Computed values

With r2SCAN (VASP, hop ceiling: 10), we obtain for oxygen adsorbed on Ru(0001) after dosing 30 L O₂ at 450 K an adsorption energy of the last O atoms of -2.40 eV and a mean O adsorption energy of -2.75 eV.
With PET-MAD (a learned potential, unrelaxed), we obtain for the tin dopant replacing silicon at film site 11, next to 9 Ti and 1 Si atoms, in sample 1 of an amorphous Ti₀.₆₂Si₀.₃₈ contact to silicon a segregation energy from the bulk of 0.0672 eV.
Calculations on a Σ19(331) grain boundary in Cu with S in hole 1 and its roomy atom taken out and its tight atom taken out, in a 3-fold cell with PET-MAD (a learned potential) yield a segregation energy per defect of -0.761 eV and an excess volume of 0.661 Å.
Calculations on the oxidative addition of the H₃Si–SiH₂CH₃ bond to SiH₂ with OrbMol (a learned potential, on PBE0 structures) yield an insertion barrier of 0.58 kJ/mol, a reaction energy of -220.82 kJ/mol and a singlet-triplet gap of the attacker of 95.86 kJ/mol.
With PET-MAD (a learned potential), we obtain for O* on the Ir monolayer of Ir/Pd/Cu(111) with +5.2% applied strain a O adsorption energy at 1/4 ML of -3.52 eV, a O adsorption energy from 1/4 to 1/2 ML of -2.61 eV, a O adsorption energy from 1/2 to 1 ML of -0.754 eV and a upright O vibration at 1/4 ML of 567 cm⁻¹.
Calculations on the Ru (101̄2) grain boundary with C segregated to interstitial sites 1 and 2 with PET-MAD (a learned potential) yield a segregation energy per defect of -0.214 eV, a boundary energy of 0.339 J/m² and an excess volume of 0.766 Å.
With r2SCAN (VASP, relaxed), we obtain for sample 1 of the contact of amorphous Mo₀.₃₃Si₀.₆₇ on silicon with Si replaced by Al at plane 2, site 1 (4 Si neighbours) a segregation energy from the bulk of -0.73 eV, a shift of the electron barrier of 0.257 eV and a volume added by the dopant of 2.04 Å³.
Calculations on the insertion of BF into H3Si-PH2 with MP2 (Psi4) yield a binding energy of the complex of 4.13 kJ/mol, an insertion barrier of 61.34 kJ/mol and a reaction energy of -174.24 kJ/mol.